DFT results

Task: estimate the DFT-HSE06 result for In substituting for Cd (site 4 of 4) in Cd2ZnS2Te (P3m1) (6.25% In).
Answer: computed energy separation between the highest filled and lowest empty states 0.000 eV

Q: What does DFT-HSE06 give for double perovskite NbAlCa2O6?
A: The mean atomic volume is 11.0 Å^3/atom.

Task: estimate the r²SCAN-L result for BaTeSeS (Pmm2).
Answer: computed E_g 0.00 eV

Q: What does mBEEF give for the TiHfN2(11-20) surface (P63/mmc) (6.1 Å film) (remark: doubtful: it includes the strain energy of another functional's geometry)?
A: The γ_surf is 2.48 J/m².

Q: What does DFT-HSE06 give for CrMnRuAs (F-43m) (remark: doubtful: it includes the strain energy of another functional's geometry)?
A: The formation energy per atom is -0.23 eV/atom.

Task: estimate the DFT-r2SCAN result for the point defect Pt_{Ga} in chalcopyrite copper gallium sulfide (1 in 8) (remark: doubtful: the moment doesn't fit the electron count, so bands are partly filled on this k-mesh).
Answer: total spin magnetic moment of the cell 1.593 Bohr magnetons and largest local magnetic moment (spin contribution) 0.487 Bohr magnetons

Q: What does r²SCAN+D3(BJ) give for a sheet of YBr3 (R-3) (1 layer)?
A: The computed lowest direct bandgap is 4.605 eV.

Task: estimate the SG4 result for Al4Cu2W2Nb (C2/m) (remark: doubtful: the cell and its end members may not have kept one structure).
Answer: excess enthalpy over a mechanical mixture of C2/m W3Cu2Al4 and C2/m Nb3Cu2Al4 11.32 meV atom⁻¹

Q: What does DFT-PBEsol give for the point defect Ga_{B} in hexagonal vanadium diboride (1 in 16)?
A: The ΔE_sub is 4.24 eV.

Q: What does r²SCAN-L give for the neutral point defect Al_{Cu} (site 1 of 5) in Al3Cu7Ca2 (P2/m) (24-atom cell, from the pure elements) (remark: doubtful: it includes the strain energy of another functional's geometry)?
A: The formation energy E_f is -0.41 eV.

Q: What does MS-B86bl give for the GaMg3(10-11) surface (R-3m) (10.4 Å film) (remark: doubtful: it includes the strain energy of another functional's geometry)?
A: The γ_surf is 0.64 J/m².

Task: estimate the r²SCAN+D3(BJ) result for the GaInAs2(010) surface (Pmc21) (7.2 Å film).
Answer: ionisation energy 5.03 eV

Q: What does DFT-PBEsol give for ZrHfN2 (P-6m2)?
A: The B_0 is 274 GPa.

Task: estimate the rev-vdW-DF2 result for a free-standing 2D crystal of In2TeSe (P63mc) (2 layers).
Answer: CBM effective mass 0.14 m_e

Task: estimate the HSEsol result for the SnCoHf2(100) surface (P21/m) (10.9 Å film).
Answer: D(E) averaged from about 0.2 eV below to about 0.2 eV above E_F 0.510 states/eV per atom

Task: estimate the SCAN result for a free-standing 2D crystal of PtHf2Se4Te2 (Cm) (1 layer) (remark: doubtful: it includes the strain energy of another functional's geometry).
Answer: formation energy per atom -0.92 eV/atom

Task: estimate the DD-r²SCANH result for Ga3AlAs2Sb2 (Cmm2).
Answer: computed largest gap near E_F 0.815 eV and computed energy separation between the highest filled and lowest empty states 0.815 eV

Task: estimate the WC result for the MnCoS3(010) surface (P21/m) (9.8 Å film) (remark: doubtful).
Answer: vacuum work function 5.25 eV

Task: estimate the DFT-r2SCAN result for the point defect Ga_{In} in In3U (Pm-3m) (1 in 24) (remark: doubtful: the result may have an error that comes from the set-up or the analysis).
Answer: largest local magnetic moment (spin contribution) 2.498 Bohr magnetons

Q: What does PET-OMat-S (machine-learned potential) give for NiFe2Mn (R-3m)?
A: The B_0 is 83 GPa.

Q: What does DFT-r2SCAN give for the neutral point defect Al_{Zn} (12-fold site) in AlZn2Au2 (P2/c) (30-atom cell)?
A: The mean outward displacement of first-shell atoms from the defect site is 0.000 angstrom and the largest displacement of a host atom is 0.066 angstrom.

Q: What does DFT-HSE06 give for the neutral point defect Au_{i} in AuAcAsH (P3m1) (32-atom cell, from the pure elements) (remark: doubtful: it includes the strain energy of another functional's geometry)?
A: The formation energy E_f is 2.46 eV.

Task: estimate the DFT-PBEsol result for the point defect Bi_{Sb} (site 2 of 2) in Ga3PAsSb (Cm) (12.5% Bi).
Answer: computed energy separation between the highest filled and lowest empty states 0.000 eV

Task: estimate the HSE06+D3(BJ) result for a free-standing 2D crystal of Ta3Te2 (I4/mmm) (2 layers).
Answer: vacuum work function 3.71 eV